{"formula": "non-crystalline InGaZnO₄ formed by cooling at 270 kelvin per picosecond", "case": "O atom (bonded to 2 Ga and 2 Zn; 3.07 Å from the defect) at an O vacancy holding two H (charge 0; as two H on metals; the missing O was bonded to 3 Zn; nearest metals Zn at 1.6 Å, Zn at 2.1 Å, Zn at 2.3 Å, Zn at 3.1 Å and In at 3.7 Å)", "xc": "r2SCAN", "remark": "not checked against measurements; a learned potential made the glass; with the core hole its sign may differ", "O 1s BE shift (initial state only) vs. mean O BE of the defect-free film [eV]": -0.15, "O 1s BE shift (initial state only, same atom, defective minus pristine) [eV]": -0.11}
{"formula": "reaction SiHI3* → SiI3* + H* on δ-Ni2Si(100)", "xc": "non-spin-polarized r²SCAN+rVV10//rev-vdW-DF2", "remark": "the same calculation in rev-vdW-DF2 missed its lab check; these minima needn't be the lowest", "forward barrier height from the neighboring reactant-side minimum to the saddle point [eV]": 0.025, "E_a,rev from the local minimum directly following the TS [eV]": 0.196}
{"formula": "amorphous In-Zn oxide (In:Zn = 1:3)", "case": "Zn atom (neighbours O at 1.92, 1.97, 1.97 and 2.09 Å; nearest metal Zn at 2.89 Å; 2.38 Å from the defect) at interstitial H (charge 0; as H on metal; nearest metals Zn at 1.8 Å, Zn at 1.8 Å, Zn at 2.4 Å, Zn at 3.0 Å and Zn at 3.1 Å)", "xc": "LAK on r²SCAN geometries", "remark": "a learned potential made the glass; the structure isn't a minimum in HSE06; the isotropic part lacks core polarization; this form is never the stable one in HSE06", "a_iso(⁶⁷Zn) [MHz]": -11.9, "principal ⁶⁷Zn HFCC (smallest in magnitude) [MHz]": -11.4, "intermediate-magnitude principal value of the ⁶⁷Zn hyperfine tensor [MHz]": -11.6, "⁶⁷Zn hyperfine tensor eigenvalue of greatest magnitude [MHz]": -12.6}
{"formula": "methylated amorphous SiO2 (a model of SiOCH), with 2.8 Si-CH3 and 1.4 OH per nm²", "case": "reaction hexyne → C6H10(CH3)* (in which the surface's Si-C bond parts, with what it took from the surface in brackets; hexyne = 3-hexyne), 1.45 nm² cell, gas at 10 Pa", "xc": "transition-state theory on rev-vdW-DF2//r²SCAN+rVV10", "remark": "this method missed its lab check on sticking probabilities; one patch of a glass that a learned potential made; the slab may have a lower form; with estimated vibrations", "lg(r_net / s⁻¹) per site, competing pathways excluded, T = 150 °C": -34.1, "lg(r_net / s⁻¹) per site, competing pathways excluded, T = 250 °C": -27.8, "lg(r_net / s⁻¹) per site, competing pathways excluded, T = 350 °C": -23.5, "lg(r_net / s⁻¹) per site, competing pathways excluded, T = 450 °C": -20.3}
{"formula": "aqueous cleavage of the Si-O bond of Si(CH3)3-OSi(OH)3 (a cluster model of a silylated oxide or low-k film) by NH2OH (by its O)", "case": "1 M etchant, +3 explicit H2O, direct reaction, no adduct formed", "xc": "PBE0-D3(BJ)/SMD//B3LYP-D4", "remark": "this method missed its lab check", "Gibbs free energy of association of the separated reactants into the reactant complex at 25 °C [kJ mol⁻¹]": 11.7, "Gibbs energy of the transition state relative to the separated reactants (Si-O forms and Si-O breaks, 25 °C) [kJ/mol]": 121.4, "Gibbs energy ΔG of the post-reactive complex relative to the reactants at infinite separation (25 °C) [kJ mol⁻¹]": 34.8}
{"formula": "unsupported c-HfO₂(111) film (P4̄3m, 5 cation layers)", "case": "at -4.5% biaxial strain, bare, held to its symmetry", "xc": "PBEsol on r²SCAN+rVV10 geometries", "remark": "not checked against measurements", "energy of the equally strained parent crystal relative to the unstrained bulk monoclinic (P21/c) phase [meV per cation]": 252.7}
{"formula": "clean Si-Co-Si trilayer-terminated CoSi₂(111)", "case": "C atom (bonded to 3 H and N; one of 4 alike) of intact adsorbed SiMe2(NMe2)2, adsorbed at a surface density of 0.91 × 10¹⁴ per cm²", "xc": "r²SCAN on r²SCAN+rVV10 geometries", "remark": "the hole is probably overscreened in this small cell", "Bader atomic charge q(C) in the core-hole final state, hole charge counted [e]": -0.84, "number of electrons gained by the adsorbate on core-hole formation from Bader analysis, which overestimates the charge transfer": 0.41}
{"formula": "Zn and Mo co-doped wurtzite AlN (37.5% and 12.5% of cation sites, respectively)", "case": "fully relaxed, single Al₂₄Zn₁₈Mo₆N₄₈ SQS", "xc": "PBEsol", "remark": "not checked against measurements; only r2SCAN+rVV10 found the lowest electronic state; an electronic state is unsure", "unit-cell parameter a [Å]": 3.203, "cell length c [Å]": 5.106}
{"formula": "water-solvated [Ba(HPO₄)(H₂O)₈] complex", "case": "capped square antiprismatic, singlet, ligand bound by 1 phosphoryl O, protonated at phosphoryl O; ligand, in any protonation state: phosphate", "xc": "B3LYP-D4/C-PCM with no outer waters", "bond length from Ba to the ligand's phosphoryl O [Å]": 2.780, "shortest Ba–OH2 bond length [Å]": 2.828, "longest Ba–OH2 bond length [Å]": 2.957}
{"formula": "Co", "sg": "P6₃/mmc", "case": "hydrogen atoms inserted at random interstitial positions, c = 3.1/100 per lattice site, FM starting guess", "xc": "LDA on PBEsol geometries", "mean absolute local magnetic moment [μ_B]": 1.45, "largest local magnetic moment magnitude [μ_B]": 1.56}
{"formula": "ZrO₂ (Pca2₁)", "case": "(111) film, biaxial strain ε = +1%, uniform switching, spacer layer becoming polar and polar layer becoming spacer", "xc": "r²SCAN+rVV10", "remark": "not checked against measurements", "polarisation switching barrier [meV per formula unit]": 38.3, "P_sp (half the switching charge along c) [μC/cm²]": 51.1, "spontaneous polarization P_s perpendicular to the film plane [μC/cm²]": 29.4}
{"formula": "amorphous 2:3:1 indium-gallium-zinc oxide", "case": "O atom (bonded to 3 Ga at 1.83 to 1.87 Å), non-defective cell, melt-quench realization 2", "xc": "HSE06 on r²SCAN geometries", "remark": "such values missed their lab check; a learned potential made the glass", "NQCC C_Q for ¹⁷O [MHz]": 6.61}